Task: estimate the rev-vdW-DF2 result for the step in which adsorbed CHC(O)O and adsorbed O react to give adsorbed CC(O)O and adsorbed OH on Ir(211) (remark: not checked against measurements).
Answer: reaction energy for separately adsorbed reactants and products -0.19 eV

Q: What does r²SCAN+rVV10//rev-vdW-DF2 give for the reaction cyclo[CH(Si)CHCHCHCH]* → (Cp)* + Si* on Si-terminated hexagonal MoSi2(10-11) (remark: not checked against measurements)?
A: The reaction energy for separately adsorbed reactants and products is 0.67 eV.